First-principles data

gallium arsenide (No. 216), Be substituting for Ga at an undissociated screw dislocation, Burgers vector 1/2⟨110⟩, line along ⟨110⟩, core structure: glide set, reconstructed with a double period, one defect per 16.0 Å of line by HSE06 on r2SCAN geometries (remark: the same calculation in r2SCAN missed its lab check in Si) → binding energy to the dislocation (positive if they attract, charge -1) 0.07 eV
gallium nitride, complex of a Ga vacancy and Ga-site Si, charge -2, C1 symmetry, local vibrational mode: the 2nd highest of 6 found about its light atoms, mostly of atoms other than the defect's Si by PBEsol at r2SCAN's lattice (remark: the defect has a further local mode, which wasn't calculated; may lie within the host's longitudinal optical band) → harmonic wavenumber 741 cm-1
hydroxyl-covered wurtzite-type ZnO(0001) bearing 5.6 bridge-bonded OH groups per square nanometer, C atom (in C9H17N2Zr; bonded to H, 2 C and Zr; one of 5 alike) of the adsorbed product of the step O-H* + ZrCp(NMe2)3 → O-Zr(C5H5)(NMe2)2* + HNMe2, adsorbed at an areal density of 0.92/nm² by r2SCAN on r2SCAN+rVV10 geometries (remark: the slab has an unscreened polarization field; the product may have lower forms) → Bader charge of C (ground state) -0.17 e, Bader charge of C (with the core hole, counting its charge) -1.27 e, adsorbate's gain of Bader electrons with the core hole (which overstates the charge transfer) 0.23, range of the initial-state C 1s shifts over the like atoms (highest less lowest) 0.10 eV
CH3OH* → CH2OH* + H* on Mo(321) precovered with 1.2 C6H6/nm², simulation cell of 1.67 nm² in the surface plane by harmonic transition-state theory on RPBE//rev-vdW-DF2 → log10 of the forward rate constant in s⁻¹ (200 °C) 4.7, log10 of the forward rate constant in s⁻¹ (300 °C) 6.0, log10 of the forward rate constant in s⁻¹ (400 °C) 6.9, log10 of the backward rate constant in s⁻¹ (300 °C, per site at unit coverages) 0.7
a free-standing (001) film of 6 cation layers cut from monoclinic (P21/c) Hf0.5Zr0.5O2, Hf and Zr in alternate planes, 2×1 cell, bare, doped with 1 La for Hf and 1 interstitial H per 53 Å² cell, dopants in the second cation layer at the face with the lower vacuum level before doping by r2SCAN+rVV10 (remark: not checked against measurements; includes a move of the H to the surface) → solution energy (taking up hexagonal La2O3 and H2O and giving off monoclinic HfO2) 0.141 eV per La, change on doping in the vacuum-level step (face with the higher vacuum level before doping minus face with the lower vacuum level before doping) 0.29 eV
oxygen vacancy near the a-La2O3/a-HfO2 interface, d = 1.2 Å from interface 2 into a-HfO2, first shell 3 Hf / 1 La by r2SCAN (remark: one site in one model; a metastable level in HSE06; the glass itself may hold the carrier; a lower structure may be missing; the same calculation in HSE06 missed its lab check) → transition level above valence band of amorphous La2O3 (+2/+1) 3.38 eV
the reaction Al(CH3CH(CH2)CH3)I* → Al(CH3CH(CH2)CH3)* + I* on Al-terminated D023-ZrAl3(110) by harmonic transition-state theory on r2SCAN+rVV10//rev-vdW-DF2 (remark: the same calculation in rev-vdW-DF2 missed its lab check on barriers) → log10 of the forward rate constant in s⁻¹ (200 °C) 12.1, log10 of the forward rate constant in s⁻¹ (300 °C) 12.1, log10 of the forward rate constant in s⁻¹ (400 °C) 12.2, log10 of the backward rate constant in s⁻¹ (300 °C, per site at unit coverages) 11.6
excess bromine atom in a-TiSi, in one cell, at the highest saddle of the easiest endless path, with nearby atoms Ti 2.42, Ti 2.52, Ti 2.55, Si 2.56, Ti 2.56, Si 2.77, Ti 2.77 Å away by r2SCAN (remark: a learned potential made the glass; no mode is imaginary here, as the unstable one also moves the host) → vibrational frequency of Br in the fixed host (lowest of three modes) 161 cm⁻¹, vibrational frequency of Br in the fixed host (middle of three modes) 202 cm⁻¹, vibrational frequency of Br in the fixed host (highest of three modes) 226 cm⁻¹
Al(C2H5)2I adsorbed on Al-terminated Al3Ta(110) by rev-vdW-DF2 (remark: this method missed its lab check on binding energies; some starts fell apart, so it may be short-lived) → harmonic free energy of adsorption at 10 Pa (300 °C) -0.09 eV, harmonic free energy of adsorption at 10 Pa (400 °C) 0.19 eV
Sn–N bond scission by HF(aq) in the SnF3-NHSn(OH)3 cluster model of an oxidized Sn nitride surface, explicit solvation by 3 further H2O, 1 mol dm⁻³ etchant, mechanism in which the metal first coordinates the new ligand by B3LYP-D4/C-PCM (remark: this method missed its lab check; rough, as its top isn't a saddle; the metal has fewer neighbors than in many solids, so may react far more easily than its film; the metal may hold too few waters; ωB97M-V's barriers on metals are below measured ones; forms with a further bridge, which can be much lower, were left out) → Gibbs energy rise at 25 °C (between the two points that set ωB97M-V's barrier) 100.9 kJ/mol
monoclinic zirconia (No. 14), complex of Zr-site Ge and Zr-site Ge, lowest-energy configuration for each charge state by r2SCAN (remark: not checked against measurements) → relaxation volume (charge +1, Fermi level at the valence band top) -6.0 Å³, relaxation volume (charge +1, Fermi level at the conduction band bottom) -5.8 Å³
reaction Co(tmeda)Cl2* → Co(CH3N(CH2)CH2CH2N(CH3)CH3)Cl2* + H* on Si-terminated CoSi2(111) precovered with 8.1 H per nm², 1.49 nm² cell, tmeda: tetramethylethylenediamine by harmonic transition-state theory on r2SCAN+rVV10//rev-vdW-DF2 (remark: the same calculation in rev-vdW-DF2 missed its lab check on clean surfaces' barriers; an adsorbed state may be short-lived; it may split as it lands; the layer has a lower arrangement that the search missed; the barrier may be far too high, as the path may not begin at the reactant's lowest pose; may be too fast, as any rise to the separated fragments isn't counted) → log10 of the forward rate constant in s⁻¹ (200 °C) -17.0, log10 of the forward rate constant in s⁻¹ (300 °C) -11.5, log10 of the forward rate constant in s⁻¹ (400 °C) -7.7
aqueous [Ce(C4H4O4)(H2O)8]⁺, capped square antiprismatic, doublet, ligand bound by 1 carboxyl O; ligand, in any protonation state: succinate by ωB97M-V/SMD//B3LYP-D4 with 12 explicit outer waters → total intrinsic atomic orbital charge on the outer waters 0.19 e
Ni3Al (amorphous), liquid-quenched, initial magnetic moments all aligned by PBEsol (remark: a learned potential made the glass) → shortest distance from Al to the nearest Al 2.57 Å, shortest distance from Al to the nearest Ni 2.25 Å, shortest distance from Ni to the nearest Ni 2.22 Å
the aqueous cleavage of the Si-F bond of Si(SiH3)3-F (a cluster model of silicon after a halogen's etch) by water, 4 further explicit waters, in pure water, associative path by ωB97M-V/SMD//B3LYP-D4 (remark: this method missed its lab check; in ωB97M-V/SMD it lies below a neighboring minimum, so is no barrier from that side) → Gibbs energy of the second transition state relative to the separated reactants (H transfer, 25 °C) 70.0 kJ/mol, Gibbs energy of the third transition state relative to the separated reactants (Si-F breaks and 3 H transfers, 25 °C) 72.3 kJ/mol
HfSiO4 (I41/amd), La on Hf's site next to a vacancy of O, charge 0, spin 1/2, about Cs symmetry, nucleus: La with 7 O at 2.30 to 2.46 Å, part of the defect, 3.57 Å from the atom with the most spin by DD-PBE0 on HSE06 geometries (remark: this charge is never the stable one; the isotropic part lacks core polarization) → isotropic ¹³⁹La hyperfine coupling a 116 MHz, axial ¹³⁹La hyperfine coupling b (A∥ = a + 2b) 28.8 MHz